First-principles data

Calculations on a neutral O-site vacancy (V_O) (10-fold site) in tetragonal Hf3NbO8 (I-42m) (24-atom cell) with PBEsol (remark: doubtful) yield a density of electronic states g(E) within roughly 0.4 eV on either side of the Fermi level of 0.305 states/eV per atom.
Calculations on a substitutional As impurity at the Pb site (As_Pb) (next to 1 C) in a sheet of Pb3Si2C3 (16.7% As) with r2SCAN yield a density of electronic states g(E) within roughly 0.4 eV on either side of the Fermi level of 0.171 states/eV per atom.
With LDA, we obtain for a substitutional Sn impurity at the In site (Sn_In) in cubic Ni4Al3In (Im-3m) (1 in 4) a density of electronic states g(E) within roughly 0.4 eV on either side of the Fermi level of 0.442 states/eV per atom.
Calculations on a substitutional N impurity at the C site (N_C) (next to 3 Nb and 1 Si) in hexagonal NbSiC2 (P63mc) (1 in 16) with r2SCAN+D3(BJ)-ATM yield a density of electronic states g(E) within roughly 0.4 eV on either side of the Fermi level of 0.358 states/eV per atom.
With PBE, we obtain for a neutral Sr self-interstitial (Sr_i) in trigonal SrAl2Si2 (P-3m1) (30-atom cell) a density of electronic states g(E) within roughly 0.4 eV on either side of the Fermi level of 0.194 states/eV per atom.
Calculations on a substitutional In impurity at the Si site (In_Si) (site 4 of 9) in monoclinic GeSi9C2 (Cm) (1 in 18) with PBEsol (remark: doubtful: it relaxed to a cell whose proportions differ from the given one's by over 8%) yield a density of electronic states g(E) within roughly 0.4 eV on either side of the Fermi level of 0.216 states/eV per atom.
Calculations on Si substituting for As (next to 4 Nb and 2 Ta) in TaNb3As2P2 (Pmm2) (25% Si) with r2SCAN+rVV10 (remark: doubtful) yield a density of electronic states g(E) within roughly 0.4 eV on either side of the Fermi level of 0.318 states/eV per atom.
Calculations on a substitutional B impurity at the C site (B_C) (site 1 of 2) in tetragonal Pb4C3Ge (P-4m2) (16.7% B) with r2SCAN (remark: doubtful: the average over energy may be far from the value at the Fermi level itself, and can even change the other way) yield a density of electronic states g(E) within roughly 0.4 eV on either side of the Fermi level of 0.154 states/eV per atom.
With r2SCAN, we obtain for a neutral Hg-on-Mn antisite in CsCl-type MnHg (Pm-3m) (32-atom cell) a density of electronic states g(E) within roughly 0.4 eV on either side of the Fermi level of 0.467 states/eV per atom, a degree of spin polarisation around EF of 3.47 %, a net spin magnetic moment per cell of 4.312 μ_B and a largest on-site spin moment of 4.219 μ_B.
Calculations on PtNiAl4 (I422) with revPBE+SOC yield a density of electronic states g(E) within roughly 0.4 eV on either side of the Fermi level of 0.406 states/eV per atom.
With rev-vdW-DF2, we obtain for ZrSnTe4 (P-3m1) a density of electronic states g(E) within roughly 0.4 eV on either side of the Fermi level of 0.438 states/eV per atom.
With vdW-DF-cx, we obtain for CrW (Pm-3m) (remark: doubtful) a density of electronic states g(E) within roughly 0.4 eV on either side of the Fermi level of 0.568 states/eV per atom.
With RPBE, we obtain for cubic La3In (Fm-3m) a density of electronic states g(E) within roughly 0.4 eV on either side of the Fermi level of 1.726 states/eV per atom.
Calculations on a neutral Zr self-interstitial (Zr_i) in orthorhombic zirconium disilicide (Cmcm) (30-atom cell) with r2SCAN yield a density of electronic states g(E) within roughly 0.4 eV on either side of the Fermi level of 0.361 states/eV per atom.
With optB88-vdW, we obtain for Ta substituting for V in VCrCSi (R3m) (25% Ta) a density of electronic states g(E) within roughly 0.4 eV on either side of the Fermi level of 0.855 states/eV per atom, a degree of spin polarisation around EF of 6.37 %, a net spin magnetic moment per cell of 5.343 μ_B and a largest on-site spin moment of 1.603 μ_B.
With PBE, we obtain for a substitutional Al impurity at the Si site (Al_Si) in rhombohedral ZnSiSb2 (R3m) (1 in 13) a density of electronic states g(E) within roughly 0.4 eV on either side of the Fermi level of 0.214 states/eV per atom.
Calculations on tetragonal tungsten monoboride with r2SCAN yield a density of electronic states g(E) within roughly 0.4 eV on either side of the Fermi level of 0.293 states/eV per atom.
Calculations on a neutral W-site vacancy (V_W) in tetragonal WRuN (P4/nmm) (24-atom cell) with r2SCAN yield a density of electronic states g(E) within roughly 0.4 eV on either side of the Fermi level of 0.492 states/eV per atom.
Calculations on orthorhombic Fe3PtNi8 (Pmmm) with PBE yield a density of electronic states g(E) within roughly 0.4 eV on either side of the Fermi level of 0.810 states/eV per atom, a degree of spin polarisation around EF of -56.57 % and a largest on-site spin moment of 2.964 μ_B.
Calculations on a neutral Te interstitial in TaWTe4 (P-6m2) (24-atom cell) with rev-vdW-DF2 yield a density of electronic states g(E) within roughly 0.4 eV on either side of the Fermi level of 0.273 states/eV per atom.
Calculations on monoclinic Si3CGe2 (Cm) with PBEsol yield a density of electronic states g(E) within roughly 0.4 eV on either side of the Fermi level of 0.147 states/eV per atom.
With r2SCAN, we obtain for a substitutional In impurity at the Si site (In_Si) (next to 2 C) in orthorhombic Si2CGe (Pmm2) (1 in 16) a density of electronic states g(E) within roughly 0.4 eV on either side of the Fermi level of 0.136 states/eV per atom.
With PW91, we obtain for Ta substituting for Hf (site 2 of 2) in Hf3WSi8 (Amm2) (1 in 12) (remark: doubtful: the cells may differ in a second way, such as a distortion that only some of them made, so their differences needn't come from the stated change) a density of electronic states g(E) within roughly 0.4 eV on either side of the Fermi level of 0.376 states/eV per atom.
Calculations on a substitutional P impurity at the O site (P_O) (next to 2 Nb) in tetragonal ZrNbO4 (P-4m2) (1 in 16) with PW91 yield a density of electronic states g(E) within roughly 0.4 eV on either side of the Fermi level of 0.283 states/eV per atom.
With PBEsol, we obtain for monoclinic Ag3Au2InSn2 (Pm) a density of electronic states g(E) within roughly 0.4 eV on either side of the Fermi level of 0.328 states/eV per atom.
With PW91, we obtain for TiW6 (Fmmm) a density of electronic states g(E) within roughly 0.4 eV on either side of the Fermi level of 0.618 states/eV per atom.
With r2SCAN, we obtain for a neutral N-site vacancy (V_N) (next to 2 Nb and 4 Ta) in orthorhombic TaNbN2 (Pmma) (32-atom cell) a density of electronic states g(E) within roughly 0.4 eV on either side of the Fermi level of 0.226 states/eV per atom.
With PBE, we obtain for a substitutional Mo impurity at the Ti site (Mo_Ti) in rhombohedral TiNbH4 (R-3m) (1 in 4) a density of electronic states g(E) within roughly 0.4 eV on either side of the Fermi level of 0.371 states/eV per atom.
With PBEsol, we obtain for a substitutional Bi impurity at the Si site (Bi_Si) in trigonal TaSiC2 (P3m1) (1 in 9) a density of electronic states g(E) within roughly 0.4 eV on either side of the Fermi level of 0.343 states/eV per atom.
Calculations on a neutral Sc-on-Ta antisite in ScTaB4 (Pmmm) (24-atom cell) with optB88-vdW yield a density of electronic states g(E) within roughly 0.4 eV on either side of the Fermi level of 0.151 states/eV per atom.
Calculations on a neutral Ga interstitial in Pt2In3Ga (P-4m2) (24-atom cell) with AM05 yield a density of electronic states g(E) within roughly 0.4 eV on either side of the Fermi level of 0.393 states/eV per atom.
With PBE, we obtain for hexagonal Ti4HgPbC2 (P-6m2) a density of electronic states g(E) within roughly 0.4 eV on either side of the Fermi level of 0.510 states/eV per atom.